Calculated properties

| crystal | space group | system | theory | remark | result |
|---|---|---|---|---|---|
| La2RhPdB2N2 | P-4m2 | - | HSE12 | - | bulk modulus 166 GPa |
| Al2TiO5 | Pnnm, orthorhombic | +3% (010) biaxial strain, out-of-plane dimension fixed | r2SCAN | doubtful | hole mass (harmonic mean over directions) 4.285 m_e |
| Co6N | P-31m, trigonal | spin-restricted | r2SCAN | - | density of states within about 0.2 eV of the Fermi level 2.386 states/eV per atom |
| Ni5Ir | P4/mmm, tetragonal | - | MACE-MPA-0 (machine-learned potential) | without LO-TO splitting | top optical phonon 256 cm⁻¹ |